Simulation summary

GeSnSTe (R3m) was studied in DFT (PBE), where its ΔH<sub>f</sub> equals -0.23 eV/atom.
Within SevenNet-0 (machine-learned potential), Al<sub>2</sub>TaTi (Pmmm, #47) is found to have a ΔH<sub>f</sub> of -0.37 eV/atom.
Within DFT (PBEsol), La2ScTaO7 (Cmmm) is found to have a ΔH<sub>f</sub> of -3.25 eV/atom.
Zn<sub>3</sub>Mg<sub>4</sub>O<sub>7</sub> (R3m, #160) was studied in DFT (PBEsol), where its ΔH<sub>f</sub> equals -2.21 eV/atom.
Within optB88-vdW, Ge<sub>2</sub>BC<sub>2</sub> (I4/mmm, #139) (remark: doubtful: it includes the strain energy of another functional's geometry) is found to have a ΔH<sub>f</sub> of 0.83 eV/atom.
Within SevenNet-l3i5 (machine-learned potential), Ni<sub>2</sub>PtCoSi<sub>4</sub> (Pm, #6) is found to have a ΔH<sub>f</sub> of -0.57 eV/atom.
Within DFT (PBE), V<sub>2</sub>Ti<sub>4</sub>ZrN<sub>7</sub> (R3m, #160) is found to have a ΔH<sub>f</sub> of -1.47 eV/atom.
W<sub>4</sub>GeC<sub>3</sub> (P-43m, #215) was studied in WC (remark: doubtful: it includes the strain energy of another functional's geometry), where its ΔH<sub>f</sub> equals 0.52 eV/atom.
Within rev-vdW-DF2, 2H-WSSe (P6<sub>3</sub>mc, #186) (remark: doubtful: it includes the strain energy of another functional's geometry) is found to have a ΔH<sub>f</sub> of -0.75 eV/atom.
Within MACE-MPA-0 (machine-learned potential), HgPbSSe (R3m, #160) is found to have a ΔH<sub>f</sub> of -0.24 eV/atom.
Al2YN3 (Immm) was studied in r2SCAN meta-GGA, where its ΔH<sub>f</sub> equals -1.33 eV/atom.
Within PET-OMat-S (machine-learned potential), MoTi (R-3m, #166) is found to have a ΔH<sub>f</sub> of 0.18 eV/atom.
Within vdW-DF-C09, HfAl<sub>2</sub>BaO<sub>6</sub> (R32, #155) (remark: doubtful: it includes the strain energy of another functional's geometry) is found to have a ΔH<sub>f</sub> of -3.31 eV/atom.
Within PET-OMat-S (machine-learned potential), Zn4Hg2SeSTe4 (No. 5) is found to have a ΔH<sub>f</sub> of -0.39 eV/atom.
Within DFT-LDA, In<sub>4</sub>Se<sub>3</sub>S (P3m1, #156) (ordered, space group P3m1, 0% unlike pairs) (remark: doubtful: it includes the strain energy of another functional's geometry) is found to have a ΔH<sub>f</sub> of -0.50 eV/atom.
TaNaSe<sub>3</sub> (R3c, #161) was studied in MS2 (remark: doubtful: it includes the strain energy of another functional's geometry), where its ΔH<sub>f</sub> equals -0.72 eV/atom.
Within DFT-LDA, low cristobalite (SiO<sub>2</sub>) (remark: doubtful: it includes the strain energy of another functional's geometry) is found to have a ΔH<sub>f</sub> of -3.06 eV/atom. When it is measured, the formation enthalpy is -907.6 kJ/mol (α-cristobalite, 298.15 K).
Within AM05, PtVSi (F-43m, #216) (remark: doubtful: it includes the strain energy of another functional's geometry) is found to have a ΔH<sub>f</sub> of -0.42 eV/atom.
Within MACE-MPA-0 (machine-learned potential), LiBiSe3 (R-3c) (remark: doubtful: it relaxed to a cell whose proportions differ from the given one's by over 8%) is found to have a ΔH<sub>f</sub> of -0.26 eV/atom.
Within MACE-MPA-0 (machine-learned potential), PbSnSr<sub>2</sub>O<sub>6</sub> (I4/m, #87) is found to have a ΔH<sub>f</sub> of -2.11 eV/atom.
HfZrO4 (Pc) was studied in WC (remark: doubtful: it includes the strain energy of another functional's geometry), where its ΔH<sub>f</sub> equals -3.55 eV/atom.
Within r2SCAN meta-GGA, NbTi<sub>5</sub>C<sub>3</sub>N<sub>3</sub> (P3m1, #156) (remark: doubtful: it includes the strain energy of another functional's geometry) is found to have a ΔH<sub>f</sub> of -1.45 eV/atom.
V<sub>2</sub>O<sub>5</sub> (Pbam, #55) was studied in DFT (PBE), where its ΔH<sub>f</sub> equals -2.27 eV/atom. Measurements on V2O5 (Pmmn) find a formation enthalpy of -1600 kJ/mol, or -2.37 eV/atom (298 K).
TiMoN (I-4m2) was studied in PET-MAD-S 1.6 (machine-learned potential), where its ΔH<sub>f</sub> equals -0.96 eV/atom.
YTaB4 (Pmmm) was studied in DFT (PBE) (remark: doubtful: it includes the strain energy of another functional's geometry), where its ΔH<sub>f</sub> equals -0.69 eV/atom.
cubic ZrPbO<sub>3</sub> was studied in DFT (PBEsol) (remark: doubtful: it includes the strain energy of another functional's geometry), where its ΔH<sub>f</sub> equals -2.53 eV/atom.
TaNb<sub>2</sub>CN<sub>2</sub> (I4mm, #107) was studied in MS2 (remark: doubtful: it includes the strain energy of another functional's geometry), where its ΔH<sub>f</sub> equals -0.88 eV/atom.
Sn<sub>3</sub>GeO<sub>4</sub> (Cm, #8) was studied in rev-vdW-DF2, where its ΔH<sub>f</sub> equals -1.39 eV/atom.
SnVO<sub>4</sub> (Pnc2, #30) was studied in r2SCAN meta-GGA, where its ΔH<sub>f</sub> equals -2.22 eV/atom.
Within revPBE, an ultrathin sheet of PbAsSe (remark: doubtful: it includes the strain energy of another functional's geometry) is found to have a ΔH<sub>f</sub> of -0.03 eV/atom.
MoO<sub>3</sub>-II was studied in SCAN (remark: doubtful: it includes the strain energy of another functional's geometry), where its ΔH<sub>f</sub> equals -2.10 eV/atom. Measurements on MoO3 (Pnma) find a formation enthalpy of -180 kcal/mol.
Within SevenNet-l3i5 (machine-learned potential), Ni<sub>3</sub>PtGe<sub>2</sub>Si<sub>2</sub> (P4mm, #99) is found to have a ΔH<sub>f</sub> of -0.34 eV/atom.